First-principles data

Q: What does r2SCAN+SOC give for Ti2Sn (P63/mmc)?
A: The enthalpy of formation is -0.38 eV atom⁻¹.

Q: What does PET-OMat-S (machine-learned potential) give for tetragonal K2Ca2PAs (P4mm, tetragonal)?
A: The enthalpy of formation is -0.82 eV atom⁻¹.

Q: What does r2SCAN meta-GGA give for CdSnSe (P3m1)?
A: The enthalpy of formation is -0.22 eV atom⁻¹.

Q: What does TPSS give for tetragonal NbCoSi (P4/nmm, tetragonal)?
A: The enthalpy of formation is -0.74 eV atom⁻¹.